Calculated properties

r2SCAN+rVV10//rev-vdW-DF2 run on HCOOH* decomposition to CHOH* and O* on the (211) face of iridium carrying 1.6 acetylacetonate groups per square nanometer, 1.82 nm² cell, acac: acetylacetonate (remark: the same calculation in rev-vdW-DF2 missed its lab check on clean surfaces' barriers; the layer has a lower arrangement that the search missed; counts from the reactant's rearranged layer; the top may be too high, as its layer is in a higher form than the reactant's; the search may have missed a lower arrangement of the layer; any barrier to entering the layer is left out) finished: apparent activation barrier, referenced to the gas-phase reactant = -0.42 eV
rev-vdW-DF2 run on dissociation of Co(CH2CHCH2)(CO)3* into Co(CH2CHCH2)(CO)2* and CO* on the Si-terminated CoSi2(111) slab precovered by CH3 at 5.4 per nm², 1.49 nm² cell (remark: this method missed its lab check on clean surfaces' barriers; the surface itself rearranges; any barrier to entering the layer is left out; only an estimate, as no saddle converged) finished: apparent activation barrier, referenced to the gas-phase reactant = -0.64 eV
rev-vdW-DF2 run on SiH3N(CH3)2(ads) → SiH2N(CH3)2(ads) + H(ads) on TiSi2(111) (C54 phase, Si termination, I precoverage 5.9 nm⁻²), 1.36 nm² cell (remark: this method missed its lab check on clean surfaces' barriers; the layer has a lower arrangement that the search missed; the saddle has no imaginary mode on a rigid slab; the surface itself rearranges; any barrier to entering the layer is left out) finished: apparent activation barrier, referenced to the gas-phase reactant = 0.24 eV
optB88-vdW//rev-vdW-DF2 run on bond scission CH3CH(CH3)OH* → CH3CH(CH3)O* + H* on Mo(110) bearing 1.1 coadsorbed toluene per nm², 1.75 nm² cell (remark: the same calculation in rev-vdW-DF2 missed its lab check on clean surfaces' barriers; any barrier to entering the layer is left out) finished: apparent activation barrier, referenced to the gas-phase reactant = -0.71 eV
RPBE//rev-vdW-DF2 run on reaction Al(CH3CH(CH2)CH3)2(hfac)* → Al(CH3CH(CH2)CH3)2* + hfac* on Al/Cu-terminated θ-CuAl2(101), hfac: hexafluoroacetylacetonate (remark: the surface itself rearranges; DFT didn't follow the whole path) finished: apparent activation barrier, referenced to the gas-phase reactant = 1.09 eV
rev-vdW-DF2 run on reaction Ru(cod)(CO)3* → Ru(CO)3* + cod* on Ru(0001) precovered with 7.5 O per nm², 1.59 nm² cell, cod: 1,5-cyclooctadiene (remark: this method missed its lab check on clean surfaces' barriers; the barrier may be far too high, as the path may not begin at the reactant's lowest pose; only an estimate, as no saddle converged) finished: apparent activation barrier, referenced to the gas-phase reactant = -0.87 eV, ΔE_a,app (covered − clean), with gas-phase reference states = 1.04 eV
RPBE//rev-vdW-DF2 run on surface reaction SiH2I2* → SiHI2* + H* over PtSi(011), Si-terminated, axes b < a < c, with a preadsorbed F density of 5.1 per nm², 1.58 nm² cell (remark: any barrier to entering the layer is left out) finished: apparent activation barrier, referenced to the gas-phase reactant = 1.27 eV
rev-vdW-DF2 run on reaction Rh(EtCp)(cod)* → Rh(cod)* + (EtCp)* on Rh(111) precovered with 1.3 (EtCp) per nm², 1.57 nm² cell, cod: 1,5-cyclooctadiene (remark: this method missed its lab check on clean surfaces' barriers; the path may rise further; any barrier to entering the layer is left out; only an estimate, as no saddle converged) finished: apparent activation barrier, referenced to the gas-phase reactant = -0.36 eV